Task: estimate the MACE-MPA-0+D3(BJ) (machine-learned potential) result for Sr2BaO3 (100) (Immm, No. 71) (d_slab = 9.2 Å).
Answer: surface formation energy 1.24 J m-2

Q: What does DFT (PBEsol) give for the (11-20) surface of B2NP (R3m) (7.3 Å film)?
A: The surface formation energy is 0.56 J m-2.

Task: estimate the DFT (PBEsol) result for the (11-20) surface of ZrFeSb (P63mc) (10.8 Å film) (remark: doubtful).
Answer: surface formation energy 1.73 J m-2

Q: What does r2SCAN meta-GGA give for Ta2ZrC (100) (Cmmm, No. 65) (d_slab = 7.2 Å)?
A: The surface formation energy is 2.29 J m-2.

Q: What does HISS give for Pt4Fe3Ti2 (001) (C2/m, No. 12) (d_slab = 7.7 Å) (remark: doubtful: it includes the strain energy of another functional's geometry)?
A: The surface formation energy is 1.82 J m-2.

Q: What does DFT (PBEsol) give for ScYSb2 (010) (Pmmn, No. 59) (d_slab = 12.0 Å)?
A: The surface formation energy is 0.62 J m-2.

Q: What does MACE-MPA-0 (machine-learned potential) give for Sn6Au3NiPd2 (100) (C2/m, No. 12) (d_slab = 10.8 Å)?
A: The surface formation energy is 0.64 J m-2.

Q: What does AM05 give for Heusler AlPd2Hf (110) (d_slab = 9.0 Å) (remark: doubtful: it includes the strain energy of another functional's geometry)?
A: The surface formation energy is 1.78 J m-2.

Task: estimate the SevenNet-l3i5 (machine-learned potential) result for GaSc3O (110) (Cmcm, No. 63) (d_slab = 12.7 Å).
Answer: surface formation energy 0.85 J m-2

Q: What does r2SCAN meta-GGA give for AgPd5 (101) (P4/mmm, No. 123) (d_slab = 10.7 Å)?
A: The surface formation energy is 1.60 J m-2.

Task: estimate the DFT (PBEsol) result for the (0001) surface of Nb2O3 (R-3) (9.6 Å film).
Answer: surface formation energy 1.82 J m-2

Task: estimate the DFT (PBEsol) result for GaCo3Sc2 (10-10) (P63/mmc, No. 194) (d_slab = 8.6 Å).
Answer: surface formation energy 2.25 J m-2